- chalcopyrite magnesium silicon phosphide (I-42d), bands: hse06, direction: fastest, kelvin: 300, field: 100, length: 50: ensemble Monte Carlo (on r2SCAN's valleys corrected by HSE06) electron peak velocity v_peak 1.45 10⁷ cm/s, field E at which electron vd reaches 90% of v_max 58 kV/cm, electron drift velocity reduction from E_peak to 2E_peak 16 %, electron drift velocity vd at E = 100 kV/cm 1.42 10⁷ cm/s, average electron energy at 100 kV/cm 0.340 eV, transient electron drift velocity averaged over the initial 50 nm at 100 kV/cm 1.62 10⁷ cm/s
- cristobalite-type boron arsenate, bands: hse06, direction: fastest, kelvin: 300, field: 100, length: 50: ensemble Monte Carlo (on r2SCAN's valleys corrected by HSE06) electron peak velocity v_peak 1.64 10⁷ cm/s, field E at which electron vd reaches 90% of v_max 660 kV/cm, electron drift velocity vd at E = 100 kV/cm 0.82 10⁷ cm/s, average electron energy at 100 kV/cm 0.057 eV, transient electron drift velocity averaged over the initial 50 nm at 100 kV/cm 0.78 10⁷ cm/s, MC-simulated electron mobility μn along the applied field 160 cm²/(V s)
- monoclinic ZnSbO2Cl (P2_1/m), bands: hse06, direction: fastest, kelvin: 300, field: 100, length: 50: ensemble Monte Carlo (on r2SCAN's valleys corrected by HSE06) electron peak velocity v_peak 1.07 10⁷ cm/s, field E at which electron vd reaches 90% of v_max 390 kV/cm, electron peak-velocity field 570 kV/cm, electron drift velocity reduction from E_peak to 2E_peak 28 %, electron drift velocity vd at E = 100 kV/cm 0.39 10⁷ cm/s, average electron energy at 100 kV/cm 0.045 eV
- tetragonal Al2CS (I-42d), bands: hse06, direction: fastest, kelvin: 300, field: 100, length: 50: ensemble Monte Carlo (on r2SCAN's valleys corrected by HSE06) electron peak velocity v_peak 2.20 10⁷ cm/s, field E at which electron vd reaches 90% of v_max 120 kV/cm, electron drift velocity reduction from E_peak to 2E_peak 15 %, electron drift velocity vd at E = 100 kV/cm 1.88 10⁷ cm/s, average electron energy at 100 kV/cm 0.109 eV, transient electron drift velocity averaged over the initial 50 nm at 100 kV/cm 1.74 10⁷ cm/s
- Mg2CdSe3 (Cc), bands: hse06, direction: fastest, kelvin: 300, field: 100, length: 50: ensemble Monte Carlo (on r2SCAN's valleys corrected by HSE06) electron peak velocity v_peak 1.77 10⁷ cm/s, field E at which electron vd reaches 90% of v_max 51 kV/cm, electron peak-velocity field 66 kV/cm, electron drift velocity reduction from E_peak to 2E_peak 34 %, electron drift velocity vd at E = 100 kV/cm 1.45 10⁷ cm/s, average electron energy at 100 kV/cm 0.816 eV
- chalcopyrite SnMgAs2, bands: hse06, direction: fastest, kelvin: 300, field: 100, length: 50: ensemble Monte Carlo (on r2SCAN's valleys corrected by HSE06) electron peak velocity v_peak 1.89 10⁷ cm/s, field E at which electron vd reaches 90% of v_max 6.9 kV/cm, electron peak-velocity field 9.7 kV/cm, electron drift velocity reduction from E_peak to 2E_peak 35 %, electron drift velocity vd at E = 100 kV/cm 0.60 10⁷ cm/s, average electron energy at 100 kV/cm 0.639 eV